First-principles data

Within PBE0-D3(BJ)//ωB97X-D3(BJ), the gas-phase ion-pair formation e⁻ + AuMe(CNMe) → AuMe⁺ + CNMe⁻ (as loosely held pieces) + e⁻ (CNMe: methyl isocyanide) (remark: not checked against measurements) is found to have a thermochemical threshold energy at 0 K of 11.58 eV.

the Sn(GeH3)Cl2 + Cl⁺ + 2e⁻ channel in the electron ionization of gas-phase Sn(GeH3)Cl3 was studied in ωB97M-V//ωB97X-D3(BJ) (remark: not checked against measurements), where its thermochemical threshold energy at 0 K equals 16.67 eV.

Within CCSD(T)//ωB97X-D3(BJ), dissociative electron attachment to gas-phase WH2Cl3 yielding Cl⁻ and WH2Cl2 (remark: not checked against measurements; a structure keeps a stray imaginary mode) is found to have a thermochemical threshold energy at 0 K of 0.04 eV.

Within PBE0-D3(BJ)//ωB97X-D3(BJ), the gas-phase dissociative ionization e⁻ + MoO2Cl2(NMe3) → MoOCl2(NMe3) + O⁺ + 2 e⁻ (remark: not checked against measurements; a ground state's spin is unsure) is found to have a thermochemical threshold energy at 0 K of 19.18 eV.

the gas-phase dissociative electron attachment e⁻ + AlMe(O2CH) → Al(O2CH) + CH3⁻ was studied in ωB97M-V//ωB97X-D3(BJ) (remark: not checked against measurements), where its thermochemical threshold energy at 0 K equals 1.64 eV.

Within CCSD(T)//ωB97X-D3(BJ), the gas-phase dissociative electron attachment e⁻ + GeH2Me2 → GeHMe2⁻ + H (remark: not checked against measurements) is found to have a thermochemical threshold energy at 0 K of 2.36 eV.

Within B2GP-PLYP-D3(BJ)//ωB97X-D3(BJ), e + AgCl(PH3) → PH3 + AgCl+ + 2e (dissociative ionization, gas phase) (remark: not checked against measurements) is found to have a thermochemical threshold energy at 0 K of 11.29 eV.

dissociative electron attachment to gas-phase NiF(OH) yielding F⁻ and Ni(OH) was studied in PBE0-D3(BJ)//ωB97X-D3(BJ) (remark: not checked against measurements), where its thermochemical threshold energy at 0 K equals 1.84 eV.

the WH2F + F⁺ + 2e⁻ channel in the electron ionization of gas-phase WH2F2 was studied in CCSD(T)//ωB97X-D3(BJ) (remark: not checked against measurements; a ground state's spin is unsure), where its thermochemical threshold energy at 0 K equals 23.10 eV.

Within ωB97M-V//ωB97X-D3(BJ), the gas-phase dissociative electron attachment e⁻ + Ga(C5Me5)Me2 → Ga(C5Me5)Me + CH3⁻ (remark: not checked against measurements) is found to have a thermochemical threshold energy at 0 K of 2.97 eV.

Within CCSD(T)//ωB97X-D3(BJ), the gas-phase reaction of Si(NC4H8) with a free electron to produce Si and the NC4H8⁻ anion (ligand: pyrrolidino) (remark: not checked against measurements) is found to have a thermochemical threshold energy at 0 K of 3.28 eV.

Within CCSD(T)//ωB97X-D3(BJ), the gas-phase dissociative electron attachment e⁻ + MoCpH2 → MoH2⁻ + Cp (remark: not checked against measurements) is found to have a thermochemical threshold energy at 0 K of 2.52 eV.

the polar dissociation of an isolated RuI2 molecule to RuI⁺ and I⁻ by electron impact was studied in r²SCAN-D4//ωB97X-D3(BJ) (remark: not checked against measurements), where its thermochemical threshold energy at 0 K equals 7.65 eV.

the gas-phase dissociative electron attachment e⁻ + SnMeF3 → SnMeF2 + F⁻ was studied in r²SCAN-D4//ωB97X-D3(BJ) (remark: not checked against measurements), where its thermochemical threshold energy at 0 K equals 1.50 eV.

the ZnCl + H⁺ + 2e⁻ channel in the electron ionization of gas-phase ZnHCl was studied in ωB97M-V//ωB97X-D3(BJ) (remark: not checked against measurements), where its thermochemical threshold energy at 0 K equals 16.88 eV.

Within r²SCAN-D4//ωB97X-D3(BJ), the gas-phase dissociative electron attachment e⁻ + Cu(acac)(PF3) → Cu(acac) + PF3⁻ (acac: acetylacetonato) (remark: not checked against measurements) is found to have a thermochemical threshold energy at 0 K of 1.99 eV.

Within ωB97M-V//ωB97X-D3(BJ), the gas-phase dissociative ionization e⁻ + SnMe2(OMe)2 → SnMe(OMe)2⁺ + CH3 + 2 e⁻ (remark: not checked against measurements) is found to have a thermochemical threshold energy at 0 K of 9.92 eV.

Within ωB97M-V//ωB97X-D3(BJ), the gas-phase dissociative ionization e⁻ + CH2ClI → CHClI⁺ + H + 2 e⁻ is found to have a thermochemical threshold energy at 0 K of 12.06 eV.

Within PBE0-D3(BJ)//ωB97X-D3(BJ), the reaction NbOBr3(g) + e⁻ → NbBr3⁻(g) + O(g) (remark: not checked against measurements) is found to have a thermochemical threshold energy at 0 K of 4.98 eV.

Within ωB97M-V//ωB97X-D3(BJ), the gas-phase dissociative electron attachment e⁻ + AlCl2(OEt) → AlCl2⁻ + OEt (remark: not checked against measurements; a structure keeps a stray imaginary mode) is found to have a thermochemical threshold energy at 0 K of 2.41 eV.

the gas-phase dissociative ionization e⁻ + Te(iPr)F → Te(iPr) + F⁺ + 2 e⁻ was studied in CCSD(T)//ωB97X-D3(BJ) (remark: not checked against measurements; a structure keeps a stray imaginary mode), where its thermochemical threshold energy at 0 K equals 20.94 eV.

the gas-phase ion-pair formation e⁻ + As(tBu) → As⁻ + tBu⁺ + e⁻ was studied in PBE0-D3(BJ)//ωB97X-D3(BJ) (remark: not checked against measurements), where its thermochemical threshold energy at 0 K equals 7.99 eV.

the gas-phase dissociative ionization e⁻ + MoEtCl4 → MoCl4 + C2H5⁺ + 2 e⁻ was studied in ωB97M-V//ωB97X-D3(BJ) (remark: not checked against measurements), where its thermochemical threshold energy at 0 K equals 8.87 eV.

Within r²SCAN-D4//ωB97X-D3(BJ), the gas-phase ion-pair formation e⁻ + SiMeBr → SiBr⁺ + CH3⁻ + e⁻ (remark: not checked against measurements) is found to have a thermochemical threshold energy at 0 K of 10.40 eV.